Calculated properties

r²SCAN + SOC gives tetragonal CrPd9V2 (P4/mmm) an orbital moment μL of V for spins parallel to the c axis of 0.003 μB, an orbital moment μL of Cr for spins parallel to the c axis of 0.002 μB, a m_orb(V) for M ∥ a of 0.007 μB and a m_orb(Cr) for M ∥ a of 0.005 μB.
r²SCAN + SOC gives monoclinic FeSe2Tl (C2/m) a Fe orbital moment for magnetization along [−0.13 0 1] of 0.077 μB and a Fe orbital moment for magnetization along [0.93 0 1] of 0.072 μB.
r²SCAN + SOC gives orthorhombic AlMn2Ru3 (Cmmm) an orbital moment μL of Mn for spins parallel to the c axis of 0.027 μB and a m_orb(Mn) for M ∥ a of 0.026 μB.
r²SCAN + SOC gives hexagonal As3BaMn3 (P6_3/m) an orbital moment μL of Mn for spins parallel to the c axis of 0.017 μB, an orbital moment μL of As for spins parallel to the c axis of 0.002 μB, a m_orb(Mn) for M ∥ a of 0.018 μB and a m_orb(As) for M ∥ a of -0.001 μB.
r²SCAN + SOC gives tetragonal AuCrRh2 (P4/mmm) an orbital moment μL of Cr for spins parallel to the c axis of 0.001 μB and a m_orb(Cr) for M ∥ a of 0.024 μB.
r²SCAN + SOC predicts that Hf2Co3Ru (R-3m) has an orbital moment μL of Hf for spins parallel to the c axis of -0.029 μB, a m_orb(Hf) for M ∥ a of -0.032 μB and a m_orb(Ru) for M ∥ a of 0.028 μB.
r²SCAN + SOC gives tetragonal GaIr2Ni4Si (P-4m2) an orbital moment μL of Ir for spins parallel to the c axis of 0.065 μB, an orbital moment μL of Ga for spins parallel to the c axis of -0.001 μB, an orbital moment μL of Si for spins parallel to the c axis of -0.002 μB, a m_orb(Ir) for M ∥ a of 0.065 μB, a m_orb(Ga) for M ∥ a of -0.005 μB and a m_orb(Si) for M ∥ a of -0.004 μB.
r²SCAN + SOC predicts that orthorhombic AlFe3 (Immm) has a m_orb(Al) for M ∥ a of -0.003 μB and an Al orbital moment for magnetization along the b axis of -0.001 μB.
r²SCAN + SOC gives Ba2NiRh2 (Immm) a Rh orbital moment for magnetization along [1 0 0.42] of 0.043 μB and a Rh orbital moment for magnetization along [1 0 −0.47] of 0.042 μB.
r²SCAN + SOC predicts that tetragonal Ir2TaV (P4/mmm) has an orbital moment μL of V for spins parallel to the c axis of -0.010 μB.
r²SCAN + SOC predicts that trigonal FeO6RbTe (P312) has an orbital moment μL of Fe for spins parallel to the c axis of 0.004 μB and a μ_orb of Fe (spins ∥ [1 −1 0]) of 0.005 μB.
r²SCAN + SOC gives orthorhombic Co10V2Y (Immm) an orbital moment μL of Y for spins parallel to the c axis of -0.025 μB, an orbital moment μL of V for spins parallel to the c axis of -0.024 μB and an Y orbital moment for magnetization along the b axis of -0.017 μB.